Calculated properties

A (0 0 1) slab of fcc Ti (t_film = 10.1 Å) was studied in PBEsol, where its E_surf equals 1.77 J/m2. Measurements on Ti (phase not stated) find a mean surface energy of 1.7 J/m² (high temperature, printed temperature unit doubtful).
A (0 1 0) slab of Ga₃AlP₂As₂ [No. 8] (t_film = 7.9 Å) was studied in PBEsol, where its E_surf equals 0.79 J/m2.
Within vdW-DF-cx, a (1 1 0) slab of FePtNi₂ [No. 47] (t_film = 6.2 Å) (remark: doubtful: it includes the strain energy of another functional's geometry) is found to have an E_surf of 2.47 J/m2.
Within PET-OMat-S (machine-learned potential), the (11-20) surface of Pb2STe [R-3m] (8.9 Å film) is found to have an E_surf of 0.20 J/m2.
Within PBE, a (11-20) slab of TiMoN₂ [No. 164] (t_film = 9.9 Å) (remark: doubtful: it includes the strain energy of another functional's geometry) is found to have an E_surf of 2.41 J/m2.
Within PET-OMAD-S (machine-learned potential), a (11-20) slab of GaAlAsBi [No. 160] (t_film = 6.5 Å) is found to have an E_surf of 0.44 J/m2.
The (101) surface of ZrSiSe [P4/nmm] (13.2 Å film) was studied in WC (remark: doubtful: it includes the strain energy of another functional's geometry), where its E_surf equals 1.56 J/m2.
Within LDA, the (010) surface of BiSeI [Pnma] (6.3 Å film) is found to have an E_surf of 0.50 J/m2.
A (10-10) slab of 2H delafossite GaCuO₂ (t_film = 13.1 Å) was studied in r2SCAN+D3(BJ)-ATM, where its E_surf equals 1.06 J/m2.
A (1 0 0) slab of HfSiTe [No. 129] (t_film = 9.1 Å) was studied in r2SCAN (remark: doubtful: it includes the strain energy of another functional's geometry), where its E_surf equals 1.57 J/m2.
Within BLYP, a (0 1 0) slab of MgV₂O₆ [No. 12] (t_film = 3.5 Å) (remark: doubtful: it includes the strain energy of another functional's geometry) is found to have an E_surf of 0.26 J/m2.
The (11-20) surface of InAlO3 [R3m] (8.1 Å film) was studied in PBEsol, where its E_surf equals 1.42 J/m2.
Within EAM (force field), a (0 0 1) slab of WMo [No. 74] (t_film = 13.5 Å) is found to have an E_surf of 2.40 J/m2.
A (0 0 1) slab of AuIn₂Sn₂ [No. 12] (t_film = 6.4 Å) was studied in PBE, where its E_surf equals 0.28 J/m2.
A (1 1 0) slab of OsRhAl₂ [No. 225] (t_film = 16.9 Å) was studied in PBE (remark: doubtful: it includes the strain energy of another functional's geometry), where its E_surf equals 2.28 J/m2.
Within PET-MAD-S 1.6 (machine-learned potential), a (11-20) slab of BiPd [No. 194] (t_film = 8.5 Å) is found to have an E_surf of 0.79 J/m2.
Within PBE+D3, the (010) surface of SiO2 [Pna21] (7.1 Å film) (remark: doubtful: it includes the strain energy of another functional's geometry) is found to have an E_surf of 1.88 J/m2. In the lab, SiO2 (amorphous) shows a mean surface energy of 0.259 J/m² (296 K, heat of solution).
Within LDA (VWN), the (100) surface of Pb3Se2Te [Immm] (8.9 Å film) (remark: doubtful: it includes the strain energy of another functional's geometry) is found to have an E_surf of 0.39 J/m2.
Within PET-OMAD-S (machine-learned potential), the (001) surface of HfPtSi [Pnma] (11.3 Å film) is found to have an E_surf of 2.40 J/m2.
A (0 1 0) slab of Sc₄InN₅ [No. 71] (t_film = 6.8 Å) was studied in PBEsol, where its E_surf equals 1.22 J/m2.
The (110) surface of MnCo2Au [Pmm2] (8.6 Å film) was studied in PBE, where its E_surf equals 1.46 J/m2.
Within revPBE, a (0 1 0) slab of TiMo [No. 65] (t_film = 9.2 Å) is found to have an E_surf of 2.16 J/m2.
A (1 0 0) slab of monoclinic CoGe (t_film = 5.6 Å) was studied in PBEsol (remark: doubtful: it includes the strain energy of another functional's geometry), where its E_surf equals 2.02 J/m2.
Within PET-OMAD-S+D3(BJ) (machine-learned potential), a (0 1 0) slab of Cd₃HgS₂Se₂ [No. 8] (t_film = 10.8 Å) is found to have an E_surf of 0.52 J/m2.
Within PBEsol, the (11-20) surface of Ru2PtNi [P3m1] (8.1 Å film) is found to have an E_surf of 2.99 J/m2.
A (1 1 0) slab of zinc-blende InP [No. 216] (t_film = 8.3 Å) was studied in r2SCAN (remark: doubtful: it includes the strain energy of another functional's geometry), where its E_surf equals 0.71 J/m2. Experimentally, the (110) surface of InP (F-43m) has a surface energy of 0.86 J/m² (single crystal, (110) face, indentation bend fracture).
A (1 1 0) slab of PbSi₅ [No. 12] (t_film = 11.6 Å) was studied in PBE (remark: doubtful: it includes the strain energy of another functional's geometry), where its E_surf equals 0.99 J/m2.
Within vdW-DF-C09, a (1 1 1) slab of LaIn₃ [No. 221] (t_film = 5.5 Å) (remark: doubtful: it includes the strain energy of another functional's geometry) is found to have an E_surf of 0.94 J/m2.
A (0 0 1) slab of face-centered cubic Pd (t_film = 15.5 Å) was studied in PW91 (remark: doubtful: it includes the strain energy of another functional's geometry), where its E_surf equals 1.49 J/m2. Experiment gives Pd (fcc, Fm-3m) a mean surface energy of 2.1 J/m².
The (11-20) surface of Ge3Si2C3 [P3m1] (8.2 Å film) was studied in PW91 (remark: doubtful: it includes the strain energy of another functional's geometry), where its E_surf equals 0.76 J/m2.
Within PBEsol, a (0 0 1) slab of rutile HfO₂ (t_film = 6.4 Å) is found to have an E_surf of 1.74 J/m2.
Within PET-OMat-S (machine-learned potential), a (11-20) slab of MnVC₂ [No. 187] (t_film = 6.7 Å) is found to have an E_surf of 3.07 J/m2.